Calculated properties

With DFT (LDA), we obtain for a neutral Vac_Cu center in Ca5Cu2Cd [I4/mcm] (32-atom cell) a density of states within about 0.4 eV of the Fermi level of 0.772 states/eV per atom.
With DFT-HSE06, we obtain for a neutral Vac_Pd center (10-fold site) in Ca2Pd6Ge3 [P31m] (33-atom cell) a density of states within about 0.4 eV of the Fermi level of 0.376 states/eV per atom.
Calculations on Pd6Cu2B [Fm-3m] with DFT-HSE06 (remark: doubtful) yield a density of states within about 0.4 eV of the Fermi level of 0.294 states/eV per atom.
Calculations on an Au_Ni center in TiCoNiCu [Pmmm] (1 in 8) with DFT-HSE06 yield a density of states within about 0.4 eV of the Fermi level of 0.331 states/eV per atom.
With DFT-r2SCAN, we obtain for Sc2PdPt8Bi [Cm] (close pair) a density of states within about 0.4 eV of the Fermi level of 0.489 states/eV per atom and an interaction energy of the pair (negative for attraction) of -0.284 eV.
Calculations on Hf5Si4 [P4_12_12] with DFT-r2SCAN yield a density of states within about 0.4 eV of the Fermi level of 0.475 states/eV per atom.
With optPBE-vdW, we obtain for Pd2Ga3 [C2/m] a density of states within about 0.4 eV of the Fermi level of 0.272 states/eV per atom.
With DFT (LDA), we obtain for La8Sb5Te [I-4] a density of states within about 0.4 eV of the Fermi level of 0.970 states/eV per atom.
With HLE17, we obtain for a neutral Vac_Rh center (8-fold site) in Rh3CuAl2 [P4/mmm] (24-atom cell) a density of states within about 0.4 eV of the Fermi level of 0.389 states/eV per atom.
With DFT-r2SCAN, we obtain for Nb2WCu2Al4 [Cm] a density of states within about 0.4 eV of the Fermi level of 0.572 states/eV per atom.
With DFT-r2SCAN, we obtain for a neutral W_Mo center (next to 8 Mo) in WMo8 [I4/mmm] (27-atom cell) a density of states within about 0.4 eV of the Fermi level of 0.575 states/eV per atom.
Calculations on Hf3Pt2NiAl3 [P-62m] with OFR2 yield a density of states within about 0.4 eV of the Fermi level of 0.349 states/eV per atom.
Calculations on a neutral Ge vacancy (next to 4 Ge) in Ge7C [P-43m] (32-atom cell) with DFT (LDA) yield a density of states within about 0.4 eV of the Fermi level of 0.281 states/eV per atom.
With r2SCAN+D3(BJ)-ATM+SOC, we obtain for a Sc_Hf center in Ba2LaHfO6 [C2/m] (1 in 4) a density of states within about 0.4 eV of the Fermi level of 0.868 states/eV per atom.
With DFT-r2SCAN, we obtain for a neutral O_i center in Zr2Ti3C5 [R-3m] (40-atom cell) a density of states within about 0.4 eV of the Fermi level of 0.153 states/eV per atom.
With DFT-PBEsol, we obtain for a Cd_Zn center in SrPtZn [Pnma] (25% Cd) a density of states within about 0.4 eV of the Fermi level of 0.349 states/eV per atom.
Calculations on a neutral Vac_Zr center in MgZr2Pd9 [P4/mmm] (24-atom cell) with r2SCAN+SOC yield a density of states within about 0.4 eV of the Fermi level of 0.744 states/eV per atom.
With DFT-HSE06, we obtain for a neutral Vac_C center in Nb2MoCN2 [P3m1] (24-atom cell) a density of states within about 0.4 eV of the Fermi level of 0.263 states/eV per atom.
Calculations on a Ta_Lu center in LuCo2Ge2 [I4/mmm] (1 in 5) with r2SCAN+SOC yield a density of states within about 0.4 eV of the Fermi level of 0.556 states/eV per atom.
With DFT-PBEsol, we obtain for Ni5Si [Pmmn] a density of states within about 0.4 eV of the Fermi level of 1.253 states/eV per atom and a largest spin moment on one atom of 0.001 μB.
With DFT-HSE06, we obtain for a C_Ni center in NiAl2O4 [I4_1/amd] (1 in 4) a density of states within about 0.4 eV of the Fermi level of 0.000 states/eV per atom, a net spin moment of the cell of 6 μB and a largest spin moment on one atom of 1.744 μB.
With LAK, we obtain for a neutral C interstitial in TaTi3C4 [Pm-3m] (32-atom cell) a density of states within about 0.4 eV of the Fermi level of 0.236 states/eV per atom.
With r2SCAN-L, we obtain for Ir4Pt2Al3Co3 [I4/mmm] a density of states within about 0.4 eV of the Fermi level of 0.773 states/eV per atom, a spin polarisation near the Fermi level of -2.09 % and a largest spin moment on one atom of 1.717 μB.
Calculations on Sb substituting for Mg in MgCuSnS4 [Imma] (1 in 4) with r2SCAN+SOC yield a density of states within about 0.4 eV of the Fermi level of 0.444 states/eV per atom.